| Compound | Symmetry | Method | Ideal shear strength of the (001) planes along a [GPa] | Shear strain at the peak stress [%] |
|---|---|---|---|---|
| trigonal titanium vanadium oxide (Ti2V4O9) | #165 | r2SCAN+U | 14.3 | 16 |
| tetragonal titanium vanadium oxide (Ti2VO6) | #136 | r2SCAN+U | 19.53 | 25 |